Simulation summary

HSE06 predicts that the Mo_{Sn} defect in rutile tin(IV) oxide (#136) (net charge +2 e) has a distance between Mo and its 4 nearest O neighbours of 1.90 angstrom, a spring constant along the Mo–O axis for each of the 4 nearest O atoms of 7.1 eV/Å², a Mo–O distance (5th to 6th nearest O atoms) of 1.94 angstrom and a k_stretch(Mo–O) for the 5th–6th nearest O of 4.1 eV/Å².